DFT results

C24H40N2O4 [P-1, no. 2]
functional: r2SCAN+rVV10
conduction-band density-of-states effective mass: 13 m0
effective DOS N_c (T = 300 K): 1.2e+21 cm^-3
energy separation to the next conduction band: 1.06 eV
effective hole mass: 16 m0
hole DOS effective mass: 9.0 m0
effective valence band density of states (300 K): 6.8e+20 cm^-3

RbK2BiBr6 [R3, no. 146]
functional: r2SCAN+rVV10
conduction-band density-of-states effective mass: 4.9 m0
effective DOS N_c (T = 300 K): 2.8e+20 cm^-3
energy separation to the next conduction band: 0.07 eV
effective hole mass: 21 m0
hole DOS effective mass: 13 m0
effective valence band density of states (300 K): 1.2e+21 cm^-3

NaTlGa2Cl8 [R-3]
functional: r2SCAN+rVV10
conduction-band density-of-states effective mass: 1.5 m0
effective DOS N_c (T = 300 K): 4.5e+19 cm^-3
energy separation to the next conduction band: 0.28 eV
effective hole mass: 10 m0
hole DOS effective mass: 16 m0
effective valence band density of states (300 K): 1.7e+21 cm^-3

C16H20N2O8 [P-1, no. 2]
functional: r2SCAN+rVV10
conduction-band density-of-states effective mass: 5.1 m0
effective DOS N_c (T = 300 K): 2.9e+20 cm^-3
energy separation to the next conduction band: 1.02 eV
effective hole mass: 4.1 m0
hole DOS effective mass: 11 m0
effective valence band density of states (300 K): 9.2e+20 cm^-3

NH4MgBr3 [P63, no. 173]
functional: r2SCAN+rVV10
conduction-band density-of-states effective mass: 0.33 m0
effective DOS N_c (T = 300 K): 4.7e+18 cm^-3
energy separation to the next conduction band: 0.90 eV
effective hole mass: 2.9 m0
hole DOS effective mass: 8.1 m0
effective valence band density of states (300 K): 5.8e+20 cm^-3

CsNiSbCl6 [P312, no. 149]
functional: r2SCAN+U+rVV10
conduction-band density-of-states effective mass: 13 m0
effective DOS N_c (T = 300 K): 1.1e+21 cm^-3
ΔE to next CB (same spin): 0.02 eV
energy separation to the opposite-spin conduction band minimum: 1.01 eV
effective hole mass: 20 m0
hole DOS effective mass: 14 m0

Ba2(C3O3N3)(OCN) [P-1, no. 2]
functional: DFT-r2SCAN
conduction-band density-of-states effective mass: 2.9 m0
effective DOS N_c (T = 300 K): 1.2e+20 cm^-3
energy separation to the next conduction band: 0.25 eV
effective hole mass: 19 m0
hole DOS effective mass: 15 m0
effective valence band density of states (300 K): 1.5e+21 cm^-3

C4H10CoKN2O7 [P2/c, no. 13]
functional: r2SCAN+U+rVV10
conduction-band density-of-states effective mass: 24 m0
effective DOS N_c (T = 300 K): 3e+21 cm^-3
energy separation to the next conduction band: 0.00 eV
effective hole mass: 5.3 m0
in-plane hole effective mass: 5.8 m0
hole DOS effective mass: 5.5 m0

C10H12FNO3 [P21, no. 4]
functional: r2SCAN+rVV10
conduction-band density-of-states effective mass: 2.5 m0
effective DOS N_c (T = 300 K): 9.7e+19 cm^-3
energy separation to the next conduction band: 0.61 eV
effective hole mass: 10 m0
hole DOS effective mass: 11 m0
effective valence band density of states (300 K): 9e+20 cm^-3

Ni3(PO4)2 (nickel orthophosphate) [P21/c, no. 14]
functional: r2SCAN+U
conduction-band density-of-states effective mass: 22 m0
effective DOS N_c (T = 300 K): 2.6e+21 cm^-3
ΔE to next CB (same spin): 0.02 eV
effective hole mass: 11 m0
hole DOS effective mass: 9.3 m0
effective valence band density of states (300 K): 7.2e+20 cm^-3

chalcopyrite silver indium telluride
functional: r2SCAN+rVV10
conduction-band density-of-states effective mass: 0.069 m0
effective DOS N_c (T = 300 K): 4.5e+17 cm^-3
energy separation to the next conduction band: 1.48 eV
effective hole mass: 0.46 m0
hole DOS effective mass: 0.56 m0
effective valence band density of states (300 K): 1.1e+19 cm^-3

Ca2CuZn2As3 [P63/mmc]
functional: DFT-r2SCAN
conduction-band density-of-states effective mass: 0.57 m0
effective DOS N_c (T = 300 K): 1.1e+19 cm^-3
energy separation to the next conduction band: 0.00 eV
effective hole mass: 0.29 m0
hole DOS effective mass: 0.58 m0
effective valence band density of states (300 K): 1.1e+19 cm^-3